{"formula": "CaMgTe2", "sg": "R-3m, No. 166", "case": "electron transport", "xc": "r2SCAN+SOC", "thermoelectric power at 600 K and a carrier density of 1e+18 cm⁻³ [μV K⁻¹]": -616, "thermoelectric power at 600 K and a carrier density of 1e+19 cm⁻³ [μV K⁻¹]": -418, "thermoelectric power at 600 K and a carrier density of 1e+20 cm⁻³ [μV K⁻¹]": -232, "thermoelectric power at 600 K and a carrier density of 1e+21 cm⁻³ [μV K⁻¹]": -95}
{"formula": "orthorhombic SiP", "sg": "Cmc21", "xc": "r2SCAN+rVV10", "hull distance [meV/atom]": 0.0, "cohesive energy of the solid [eV per atom]": 4.35, "calculated density [g/cc]": 2.36, "measured": "density 2.4 g/cm³ (powder)"}
{"formula": "Ca2Fe2O5", "sg": "Pnma", "xc": "r2SCAN+U and HSE06", "highest polar LO phonon frequency [cm⁻¹]": 747}
{"formula": "nitratine (sodium nitrate)", "case": "p-type transport", "xc": "r2SCAN+SOC", "remark": "The holes are so heavy that they may hop rather than move in bands, which the calculation assumes", "maximum S²σ/τ at 300 K [×10¹⁰ W/(m K² s)]": 27, "maximum S²σ/τ at 600 K [×10¹⁰ W/(m K² s)]": 28, "maximum S²σ/τ at 900 K [×10¹⁰ W/(m K² s)]": 25}
{"formula": "Nd(HCO2)3 (neodymium(III) formate)", "sg": "R3m, No. 160", "xc": "DFT-r2SCAN", "298 K rms displacement ⟨u_c²⟩^(1/2) of neodymium atoms [Å]": 0.072, "√⟨u_⊥c²⟩ of Nd at 298 K [Å]": 0.077, "298 K rms displacement ⟨u_c²⟩^(1/2) of hydrogen atoms [Å]": 0.120, "√⟨u_⊥c²⟩ of H at 298 K [Å]": 0.241, "298 K rms displacement ⟨u_c²⟩^(1/2) of carbon atoms [Å]": 0.090, "√⟨u_⊥c²⟩ of C at 298 K [Å]": 0.117}
{"formula": "Cd4SeS3", "sg": "R3m, No. 160", "xc": "r2SCAN+rVV10", "mean phonon frequency ⟨ω⟩ for Cd atoms [cm⁻¹]": 99, "mean phonon frequency ⟨ω⟩ for Se atoms [cm⁻¹]": 154, "mean phonon frequency ⟨ω⟩ for S atoms [cm⁻¹]": 248}
{"formula": "AsI3 (arsenic(III) iodide)", "sg": "R-3, No. 148", "xc": "r2SCAN+rVV10", "single-axis rms displacement u_rms (As, 0 K) [Å]": 0.051, "single-axis rms displacement u_rms (I, 0 K) [Å]": 0.049}
{"formula": "BaMg2Se3", "sg": "Immm, No. 71", "case": "electron transport", "xc": "HSE06+SOC", "maximum S²σ/τ at 300 K [×10¹⁰ W/(m K² s)]": 2.7, "maximum S²σ/τ at 600 K [×10¹⁰ W/(m K² s)]": 7.4, "maximum S²σ/τ at 900 K [×10¹⁰ W/(m K² s)]": 13}